First-principles data

We ran r²SCAN+rVV10 on a 2D sheet of monoclinic NbCo<sub>2</sub>Te<sub>3</sub> [P2<sub>1</sub>/m, no. 11] (1-layer-thick film) and found that its net magnetic moment is 0.42 μB/atom.
We ran PBEsol on FrCdI3 [C2/m] and found that its volume is 46.6 Å³/atom.
We ran HISS on Li2ZnSiS4 [I-4] and found that its calculated smallest direct gap is 4.977 eV.
We ran HSE06 on tetragonal Ta<sub>3</sub>V<sub>2</sub>C<sub>5</sub> (110) [I4/mmm, no. 139] (6.5 Å thick layer) (remark: doubtful: it includes the strain energy of another functional's geometry) and found that its surface energy is 1.53 J/m2.
We ran WC on Si-site Ga (site 5 of 5) in monoclinic W<sub>3</sub>Si<sub>5</sub>C<sub>8</sub> [Cm, no. 8] (1 out of 10) and found that its density of states within about 0.4 eV of the Fermi level is 0.212 states/eV per atom.
We ran r²SCAN+D4 on a neutral As-on-Bi antisite (3-fold site) in trigonal Bi<sub>4</sub>As<sub>2</sub>S<sub>3</sub> [P-3m1, no. 164] (relative to the pure elements, supercell of 36 atoms) and found that its formation energy is 0.79 eV.
When neutral H in an interstitial position in trigonal KInW<sub>2</sub>O<sub>8</sub> [P-3m1, no. 164] (36 atoms/cell) is calculated with PBEsol, the calculated widest gap near the Fermi level is 3.636 eV and the calculated gap between filled and empty levels is 0.805 eV.
We ran HSE06 on cubic SnPtGe (110) [F-43m, no. 216] (6.6 Å thick layer) (remark: doubtful: it includes the strain energy of another functional's geometry) and found that its surface energy is 0.78 J/m2.
We ran r²SCAN+D3(BJ) on trigonal Mo<sub>2</sub>Zn<sub>9</sub>Al<sub>3</sub> [P-3m1, no. 164] and found that its density of states within about 0.4 eV of the Fermi level is 0.261 states/eV per atom.
When monoclinic In<sub>2</sub>Ga<sub>2</sub>STe<sub>5</sub> (010) [Cm, no. 8] (4.2 Å thick layer) is calculated with optPBE-vdW (remark: doubtful: it includes the strain energy of another functional's geometry), the surface energy is 0.25 J/m2.
When hexagonal Zr<sub>2</sub>SbP (11-20) [P6<sub>3</sub>/mmc, no. 194] (5.7 Å thick layer) is calculated with PBEsol, the surface energy is 1.71 J/m2.
When a neutral Al vacancy in tetragonal CuAlSe<sub>2</sub> [P4<sub>2</sub>/m, no. 84] (32 atoms/cell) is calculated with r2SCAN, the mean outward shift of the defect site's first shell of neighbours is 0.058 Å and the largest shift of a host atom is 1.392 Å.
We ran HSE06 on rhombohedral Ge<sub>2</sub>MnSe<sub>4</sub> [R-3m, no. 166] and found that its largest spin moment on one atom is 4.210 μB.
When a neutral C interstitial in Ca6Pd2Ge [P31m] (27-atom cell) is calculated with PBEsol, the density of states within about 0.4 eV of the Fermi level is 0.539 states/eV per atom.
We ran PBEsol on a neutral S vacancy (site 1 of 5) in a sheet of Sn<sub>4</sub>GeS<sub>5</sub>Se<sub>5</sub> (30 atoms/cell) (remark: doubtful) and found that its work function is 5.39 eV.
When orthorhombic BiMnO<sub>3</sub> (001) [Pnma, no. 62] (8.1 Å thick layer) is calculated with HSE06 (remark: doubtful: it includes the strain energy of another functional's geometry), the surface energy is 0.30 J/m2.
When Te substituting for S in LiYbS2 [R-3m] (1 in 14) is calculated with r2SCAN (remark: doubtful), the substitution energy is 1.21 eV.
When tetragonal Y<sub>4</sub>InGa<sub>3</sub>Al<sub>8</sub> [I4/mmm, no. 139] is calculated with HSE06, the density of states within about 0.4 eV of the Fermi level is 0.295 states/eV per atom and the energy of mixing from YGaAl2 and YInAl2 in the P4/mmm structure is 2.730 meV/atom.
We ran HSE06 on Sr-site Y (14-fold site) in hexagonal Ba<sub>2</sub>Sr<sub>3</sub>InGa<sub>5</sub> [P-6m2, no. 187] (1 out of 12) and found that its density of states within about 0.4 eV of the Fermi level is 0.484 states/eV per atom.
When orthorhombic W<sub>8</sub>Ge<sub>2</sub>GaSi<sub>13</sub> [Imm2, no. 44] (far configuration) is calculated with HSE06 (remark: doubtful: it includes the strain energy of another functional's geometry), the interaction energy of the pair (negative for attraction) is 0.320 eV.
When Na2Pb2S3 [C2/m] is calculated with SCAN+rVV10 (remark: doubtful: it includes the strain energy of another functional's geometry), the formation energy is -0.88 eV/atom.
When tetragonal Ti<sub>2</sub>FeRuAl<sub>4</sub> [P-4m2, no. 115] is calculated with AM05, the energy of mixing from TiRuAl2 and TiFeAl2 in the F-43m structure is 2.559 meV/atom.
When monoclinic Ag<sub>2</sub>SnSb [P2<sub>1</sub>/m, no. 11] is calculated with r2SCAN, the lattice constant a is 6.266 Å, the lattice constant b is 3.408 Å and the lattice constant c is 8.631 Å.
When a nanosheet of Nb3ReSe8 [Cm, No. 8] (thickness 1 layer) is calculated with r²SCAN+D3(BJ), the largest spin moment on one atom is 0.652 μB.
When Y-site Zr (site 1 of 2) in tetragonal LaY<sub>4</sub>In<sub>5</sub> [P4/mmm, no. 123] (1 out of 16) is calculated with PBEsol, the density of states within about 0.4 eV of the Fermi level is 0.635 states/eV per atom.
When hexagonal Li<sub>3</sub>Ba<sub>3</sub>SbBi<sub>2</sub> [P-62m, no. 189] is calculated with BEEF-vdW, the hole mass (harmonic mean over directions) is 0.195 m_e.
When Sb-site Al in hexagonal Ti<sub>7</sub>Nb<sub>3</sub>Ga<sub>3</sub>Sb<sub>3</sub> [P-62m, no. 189] (1 out of 6) is calculated with r2SCAN, the substitution energy is 0.37 eV.
We ran r2SCAN on In-site Si in cubic Sr<sub>3</sub>InO [Pm-3m, no. 221] (1 out of 7) (remark: doubtful: the average over energy may be far from the value at the Fermi level itself, and can even change the other way) and found that its density of states within about 0.4 eV of the Fermi level is 0.576 states/eV per atom.
When half-Heusler TiNiGe [F-43m] is calculated with PBEsol, the elastic constant C44 is 100.5 GPa, the Poisson's ratio (Hill average) is 0.262, the longitudinal speed of sound in a polycrystal is 6.443 km/s, the transverse speed of sound in a polycrystal is 3.660 km/s and the elastic Debye temperature is 495.9 K.
We ran SevenNet-0 (machine-learned potential) on a neutral In vacancy (4-fold site) in rhombohedral CdZnIn<sub>4</sub>O<sub>8</sub> [R3m, no. 160] (relative to the pure elements, supercell of 28 atoms) and found that its formation energy is 7.04 eV.
We ran r2SCAN on a film, in (100) orientation, of Pd<sub>8</sub>Au<sub>3</sub> (~8 Å thick ({510} of the parent cubic lattice), outermost Pd replaced by Ni) and found that its net magnetic moment is 0.22 μB/atom.
We ran PBEsol on monoclinic NaZn<sub>2</sub>AlSeS<sub>3</sub> [Cm, no. 8] (remark: doubtful) and found that its hole mass (harmonic mean over directions) is 1.016 m_e.